{"formula": "HfZrC2", "sg": "R-3m", "case": "(10-10) face, slab thickness = 4.7 Å", "xc": "GGA-PBEsol", "⟨d_NN⟩ [Å]": 2.149, "geometric slab thickness excluding atomic radii [Å]": 3.484, "min. internuclear distance [Å]": 2.125}
{"formula": "hafnium titanate (HfTiO4)", "sg": "C2/m", "case": "(001) face, slab thickness = 21.7 Å", "xc": "GGA-PBEsol", "⟨d_NN⟩ [Å]": 1.941, "geometric slab thickness excluding atomic radii [Å]": 20.28, "min. internuclear distance [Å]": 1.805}